{"compound": "(010)-oriented ordered Mg0.5Zn0.5O surface", "space_group": "No. 8", "system": "6.5 Å thick film", "method": "DFT-PBEsol", "average nearest-neighbor distance ⟨dNN⟩ [Å]": 1.908, "slab thickness between the outermost nuclei [Å]": 5.011, "minimum nearest-neighbour distance [Å]": 1.856}
{"compound": "(010)-oriented WGeSi surface", "space_group": "No. 63", "system": "12.1 Å thick film", "method": "DFT-r2SCAN", "E_vac − EF [eV]": 4.35}
{"compound": "GaBAl6N8", "space_group": "Pm", "method": "DFT-PBEsol", "average volume per atom [Å^3/atom]": 10.0}
{"compound": "PtPdSi2", "space_group": "No. 31", "method": "MACE-MPA-0 (machine-learned potential)", "average volume per atom [Å^3/atom]": 15.0}
{"compound": "TiGeO4", "space_group": "Cmmm", "system": "(010) surface, 9.8 Å film", "method": "DFT-r2SCAN", "average nearest-neighbor distance ⟨dNN⟩ [Å]": 1.881, "slab thickness between the outermost nuclei [Å]": 8.906, "minimum nearest-neighbour distance [Å]": 1.808}
{"compound": "HfSnO4", "space_group": "Cmmm", "system": "F substituting for O (next to 1 Hf and 2 Sn), 1 in 16", "method": "DFT-PBE", "theoretical maximum gap around the Fermi energy [eV]": 2.138, "theoretical E_LUMO − E_HOMO [eV]": 0.000}
{"compound": "ordered Hf0.75Ti0.25N", "space_group": "No. 166", "system": "S_N (next to 6 Hf), substituted fraction x = 1/16", "method": "SCAN", "density of states N(E) averaged over approximately EF ± 0.4 eV [states/eV per atom]": 0.322}
{"compound": "Au5Sn", "space_group": "No. 155", "system": "Vac_Sn×, 24-site supercell", "method": "DFT-r2SCAN", "density of states N(E) averaged over approximately EF ± 0.4 eV [states/eV per atom]": 0.294}